Simulation summary

* tetragonal MnAu$_5$In (space group P4/mmm), substitutional Sn impurity at the In site, 1 in 4: DFT-PBEsol electronic DOS in a window of about ±0.4 eV centered on the Fermi energy 0.442 states/eV per atom, electron spin polarization in an energy window around E$_F$ -23.24 %, total spin moment m$_s$ of the cell 17.46 μ_B, largest on-site spin moment 4.117 μ_B
* triclinic Al$_4$Te$_4$BrClI$_2$ (space group P1): rev-vdW-DF2 CBM effective mass 0.35 m_0
* Zn3Cd5Te8 (space group P1): bond-order (force field) (remark: doubtful: it relaxed to a cell whose proportions differ from the given one's by over 8%) mean atomic volume 39.0 Å3/atom
* VRu2Zn (space group Fm-3m), (110) surface, 6.3 Å film: DFT-HSE06 vacuum work function 4.59 eV
* BaCu2Si (space group P63/mmc), (11-20) surface, 10.3 Å film: DFT-r2SCAN mean NN distance 2.575 Å, separation of the film's two opposite outermost atomic planes 9.577 Å, minimum distance between any two atoms 2.364 Å
* ZrRhGa (space group P-62m), Sc substituting for Zr, 5.56% Sc: DFT-r2SCAN (remark: doubtful: the cells may differ in a second way, such as a distortion that only some of them made, so their differences needn't come from the stated change) unit-cell parameter a 7.218 Å, cell length c 3.363 Å, ⟨d⟩ from the doped site to its 13 NNs 2.975 Å, volume change per atom -0.057 %
* (101) tetragonal PtAl$_4$Ge surface (space group P4/mmm), 13.8 Å film: MS1 (remark: doubtful: it includes the strain energy of another functional's geometry) surface formation energy 0.96 J/m²
* tetragonal Rb$_3$Tl$_2$AgO$_2$S (space group P$\bar{4}$m2): MS0 formation energy per atom -0.72 eV atom⁻¹
* (001) orthorhombic CuSbTe surface (space group Pnma), 9.0 Å film: DFT-r2SCAN surface formation energy 0.81 J/m²
* trigonal W$_4$SSe$_6$Te (space group P3m1): r2SCAN+D3(BJ) unit-cell parameter a 3.309 Å, cell length c 26.27 Å
* orthorhombic W$_4$Ge$_3$Si$_5$ (space group Amm2), substitutional Al impurity at the Si site (next to 3 Ge, 2 Si and 5 W), 20% Al: DFT-PBEsol electronic DOS in a window of about ±0.4 eV centered on the Fermi energy 0.254 states/eV per atom
* cubic VCrFeSi (space group F$\bar{4}$3m): DFT-r2SCAN (remark: doubtful) lowest optical-branch frequency at the BZ center (negative for an imaginary mode) 251.6 1/cm
* orthorhombic Sr$_2$Pt$_3$Zn$_4$In (space group C222), substitutional Cd impurity at the Zn site (site 1 of 3), 1 in 12: BEEF-vdW electronic DOS in a window of about ±0.4 eV centered on the Fermi energy 0.395 states/eV per atom
* (010) monoclinic BaSrCrO$_4$ surface (space group P2$_1$/m), 8.7 Å film: HISS valence band maximum below the vacuum level 5.80 eV
* rhombohedral BaIr$_2$PdGa$_4$ (space group R$\bar{3}$m): DFT-PBEsol (remark: without LO-TO splitting) top zone-centre optical mode 215 1/cm
* PtAg3 (space group Pm-3m), Co substituting for Pt, 1 in 8: HSE12s electronic DOS in a window of about ±0.4 eV centered on the Fermi energy 0.208 states/eV per atom, electron spin polarization in an energy window around E$_F$ -1.61 %, total spin moment m$_s$ of the cell 1.975 μ_B, largest on-site spin moment 2.064 μ_B
* Na4InBr5 (space group I4/m), (110) surface, 13.5 Å film: r2SCAN+rVV10 surface formation energy 0.34 J/m²
* tetragonal La$_2$PtCu$_3$Al$_4$ (space group P$\bar{4}$m2), substitutional Si impurity at the Al site (site 2 of 3), 1 in 16: r2SCAN+SOC electronic DOS in a window of about ±0.4 eV centered on the Fermi energy 0.571 states/eV per atom
* rhombohedral CaB$_2$GeO$_6$ (space group R$\bar{3}$), substitutional Ga impurity at the Ge site, 1 in 4: HLE16 total spin moment m$_s$ of the cell 1.001 μ_B, largest on-site spin moment 0.092 μ_B
* rhombohedral Mo$_3$Te$_4$ (space group R$\bar{3}$): DFT-HSE06 theoretical maximum bandgap in the neighbourhood of the Fermi energy 0.952 eV [observed: band gap = 0 eV (hR15, a metal, no gap)]
* orthorhombic Ti$_2$CoNiGe$_2$ (space group Pmc2$_1$): DFT-PBEsol formation energy per atom -0.71 eV atom⁻¹
* Sc3Ta2NbC6 (space group C2/m): MS-PBEl electronic DOS in a window of about ±0.4 eV centered on the Fermi energy 0.152 states/eV per atom
* (110) orthorhombic Cu$_2$AlTeSe$_2$ surface (space group Cmc2$_1$), 11.9 Å film: DFT-PBEsol surface formation energy 0.43 J/m²
* tetragonal Ag$_2$MnSnS$_4$ (space group I$\bar{4}$), substitutional Ga impurity at the Sn site, 1 in 4: r2SCAN+rVV10 (remark: doubtful) total spin moment m$_s$ of the cell 0.000 μ_B, largest on-site spin moment 4.191 μ_B